Calculated properties

r2SCAN+rVV10 run on OH-terminated α-cristobalite SiO2(101) with 4.9 single Si-OH groups per nm², loss peak (mostly the antisymmetric deformation of CH3 bonded to Si) in the infrared difference spectrum (after less before, reacting groups only, field normal to the surface, 20 cm-1 line width) of the step O-SiMe3* + MoO2Cl2 → O-MoO2Cl* + SiMe3Cl (earlier: SiMe3(NMe2) binds at O-H and loses NMe2 as HNMe2), in-plane cell area of 1.6 nm² (remark: not checked against measurements; the product may have lower forms) finished: infrared intensity lost (per cell, as that of one line of the same height) = 7.2 km/mol